Simulation summary

| compound | space group | case | theory | remark | result |
|---|---|---|---|---|---|
| diamond cubic Si | #227 | F interstitial paired with substitutional C, charge -1, Cs but nearly C2v symmetry, local vibrational mode: the 3rd highest of 3 | r²SCAN | less sure, as it changed much in a smaller cell | harmonic wavenumber 539 cm-1; harmonic wavenumber (¹³C in place of ¹²C at the defect's C) 526 cm-1 |
| α-quartz SiO2(0001) with 9.7 F per nm² | - | band of the Si-F stretch of F bonded to Si (the higher in wavenumber of 2 such; one mode per cell), slab model with a cell area of 1.4 nm² | GGA-PBEsol | such values missed their lab check in r2SCAN+rVV10 | harmonic wavenumber 978 cm-1 |